DFT results

When the (001) surface of Pd2B (Pnnm) (7.8 Å film) is calculated with HSE06 (remark: doubtful: it includes the strain energy of another functional's geometry), the surface energy is 1.98 J/m².
We ran HSE06 on the (110) surface of Hf5C4N (C2/m) (12.3 Å film) (remark: doubtful: it includes the strain energy of another functional's geometry) and found that its surface energy is 3.83 J/m².
We ran WC on a (010) slab of SrCaAuAl (Amm2) (8.7-Å-thick slab) (remark: doubtful: it includes the strain energy of another functional's geometry) and found that its surface energy is 0.67 J/m².
We ran HSE12 on a (100) slab of MgZn$_2$S$_2$Te (Imm2) (10.0-Å-thick slab) (remark: doubtful: it includes the strain energy of another functional's geometry) and found that its surface energy is 0.32 J/m².
We ran r2SCAN on a (11-20) slab of YPtP (P-6m2) (10.2-Å-thick slab) and found that its surface energy is 1.51 J/m².
We ran PBEsol on a (100)-oriented surface of Al2 Mn1 O8 W1 (Cmmm) (9.3 Å film) and found that its surface energy is 2.24 J/m².
We ran PBEsol+D3(BJ) on the (11-20) surface of MgZn4S4Te (R3m) (7.9 Å film) and found that its surface energy is 0.69 J/m².
When a (11-20) slab of Co$_4$NiCu (P3m1) (4.9-Å-thick slab) is calculated with PBEsol, the surface energy is 2.76 J/m².
We ran PET-OMAD-S (machine-learned potential) on a (10-10) slab of V$_6$Au (R-3) (6.4-Å-thick slab) and found that its surface energy is 2.29 J/m².
We ran r2SCAN on the (10-10) surface of ScZrSnC (P63mc) (11.6 Å film) and found that its surface energy is 2.06 J/m².
We ran r²SCAN+SOC on a (111) slab of Rh$_3$Ga (Pm-3m) (8.8-Å-thick slab) and found that its surface energy is 1.60 J/m².
We ran MACE-MPA-0 (machine-learned potential) on a (100) slab of CaScSb (I4/mmm) (4.5-Å-thick slab) and found that its surface energy is 0.75 J/m².
We ran PBEsol on the (110) surface of Mg2CdN2 (I4/mmm) (6.6 Å film) and found that its surface energy is 0.64 J/m².
When a (110) slab of Sr$_2$CaMg$_3$ (P4/mmm) (8.6-Å-thick slab) is calculated with MACE-MPA-0 (machine-learned potential), the surface energy is 0.45 J/m².
When a (001) slab of HfZr$_2$Ti$_2$N$_5$ (Immm) (15.6-Å-thick slab) is calculated with PET-OMat-S (machine-learned potential), the surface energy is 2.21 J/m².
When a (100) slab of InSnBi (I4mm) (3.6-Å-thick slab) is calculated with r²SCAN+SOC (remark: doubtful: it includes the strain energy of another functional's geometry), the surface energy is 0.31 J/m².
We ran EAM (force field) on a (110) slab of PtAu$_3$ (Pmmm) (7.0-Å-thick slab) and found that its surface energy is 0.60 J/m².
When a (100) slab of AgCd$_2$AlO$_4$ (I-42m) (5.1-Å-thick slab) is calculated with LDA (remark: doubtful: it includes the strain energy of another functional's geometry), the surface energy is 1.43 J/m².
When a (001) slab of HfAuIn (Cmcm) (5.1-Å-thick slab) is calculated with HSE06 (remark: doubtful: it includes the strain energy of another functional's geometry), the surface energy is 1.40 J/m².
We ran HISS on a (010) slab of RhCu$_5$Al$_6$ (Cmmm) (12.6-Å-thick slab) (remark: doubtful: it includes the strain energy of another functional's geometry) and found that its surface energy is 1.20 J/m².
When the (010) surface of ScIrO4 (P21/c) (7.6 Å film) is calculated with SevenNet-0 (machine-learned potential), the surface energy is 1.12 J/m².
When a (10-10) slab of CaMg$_2$S$_3$ (P-3m1) (9.8-Å-thick slab) is calculated with N12, the surface energy is 1.27 J/m².
When a (10-10) slab of Zr$_3$Co$_2$Cu$_3$ (P-62m) (17.0-Å-thick slab) is calculated with HSE06 (remark: doubtful: it includes the strain energy of another functional's geometry), the surface energy is 2.17 J/m².
We ran PBEsol on a (11-20) slab of Rh$_3$Zn$_2$Sb (P-3m1) (6.5-Å-thick slab) and found that its surface energy is 1.44 J/m².